{"formula": "B2 TaRu", "sg": "Pm-3m", "xc": "RPBE", "density of states within about 0.2 eV of the Fermi energy [states/eV per atom]": 1.582, "average Fermi velocity [10⁵ m/s]": 3.282}